First-principles data

Task: estimate the PBEsol ΔSCF on r2SCAN geometries result for the Va$_{\mathrm{B}}$ defect in h-boron nitride (at the measured lattice, charge -3, atom: B with 3 N at 1.39 to 1.48 Å, 3.4 Å from the defect) (remark: such values missed their lab check, which had only other elements).
Answer: core-level B 1s binding-energy shift (relative to the perfect crystal) -2.80 eV